Calculated properties

Compound, Space group, Method, Frequency of the lowest Γ-point optical mode (negative values denote imaginary frequencies) [cm-1]
CaY2Te3, P-3m1, GGA-PBEsol, 80.52
AuAg6Zn2, C2/m, PET-OMat-S (machine-learned potential), 43.27
Ti4CrAlN2, P-6m2, PET-OMat-S (machine-learned potential), 60.11
Hf2Ta2NbC5, I4/mmm, GGA-PBEsol, 95.33
MgPtIn, F-43m, GGA-PBEsol, 142.1
Sc4AsTe4, C2/m, GGA-PBEsol, 65.99
NbAuSe2, P63/mmc, PET-OMAD-S (machine-learned potential), 23.37
CdHg2Zn2Te5, I-4m2, GGA-PBEsol, 19.67
Y2PdGa, Fm-3m, MACE-MPA-0 (machine-learned potential), 34.72
Y2ScAg, P4/mmm, GGA-PBEsol, 91.74
Nb4Ru5Zn, P4/mmm, GGA-PBEsol, 58.06
CsRbTlBi, Imm2, PET-OMat-S (machine-learned potential), 18.00
Ti2NbZn3, P4/mmm, GGA-PBEsol, 104.8
IrCo2AgAl4, R-3m, GGA-PBEsol, 84.67
Li2RuSnO6, Pnn2, MACE-MPA-0 (machine-learned potential), 57.52
IrCoNi2Al4, I4mm, GGA-PBEsol, 136.7
Ca4LaSe5, I4/mmm, PET-OMat-S (machine-learned potential), 46.03
Cu4GaTe5, R3m, GGA-PBEsol, 23.09
Ti5MoMn6, Immm, PET-OMat-S (machine-learned potential), 149.9
Na2CdGeO4, I-4, MACE-MPA-0 (machine-learned potential), 121.5
AuSnSb2, Cmmm, GGA-PBEsol, 61.28
Sc5PSe4, I4/m, PET-OMAD-S (machine-learned potential), 90.20
Cs3F2Cl, P-3m1, GGA-PBEsol, 38.95
Ru2CuAl3, P4/mmm, GGA-PBEsol, 118.1
Ti2WRu, P4/mmm, MACE-MPA-0 (machine-learned potential), 116.9
In2Al3P2As3, Imm2, SevenNet-0 (machine-learned potential), 43.47
Ti3CrN4, R-3m, r²SCAN, 162.7
BaHfAs2, P63/mmc, PET-OMat-S (machine-learned potential), 45.01
YAlC, Cmcm, PET-OMAD-S (machine-learned potential), 156.5
RhPt5, P4/mmm, PET-MAD-S 1.6 (machine-learned potential), 41.60
Ca2AsH, P4/nmm, SevenNet-l3i5 (machine-learned potential), 66.24
RbTlCdSe2, C2/m, PET-OMat-S+D3(BJ) (machine-learned potential), 23.50